{"compound": "layer of atomic O on the TiN(100) surface", "system": "9.8 O/nm²", "method": "BEEF-vdW on rescaled rev-vdW-DF2 geometries", "remark": "the same calculation in rev-vdW-DF2 missed its lab check on pure metals; metastable, as a structure with a displaced host atom lies over 1 eV lower", "per-O average adsorption energy relative to gaseous H2O minus gaseous H2, negative if exothermic [eV]": 0.42}